First-principles data

Cd2MgZnS2Se2 [Pm] / r²SCAN / mean distance from Zn to its 4 nearest neighbours: 2.438 Å / mean distance from Mg to its 4 nearest neighbours: 2.503 Å
monoclinic CdZn₂Mg₂S₅ [Cm, monoclinic] / r²SCAN / mean distance from Zn to its 4 nearest neighbours: 2.355 Å / mean distance from Cd to its 4 nearest neighbours: 2.531 Å
Rb2Na2MgZn3As4 [Fmm2] / HSE06 / mean distance from Zn to its 4 nearest neighbours: 2.622 Å
monoclinic ZnGePAs [Cc, monoclinic] / HSE06 / mean distance from Zn to its 4 nearest neighbours: 2.424 Å
triclinic In₂CdZnLi₂Se₆ [P1, triclinic] / HSE06 / mean distance from Zn to its 4 nearest neighbours: 2.488 Å
monoclinic CdZn₂BeSeTe₃ [Pm, monoclinic] / r²SCAN / mean distance from Zn to its 4 nearest neighbours: 2.601 Å / mean distance from Cd to its 4 nearest neighbours: 2.733 Å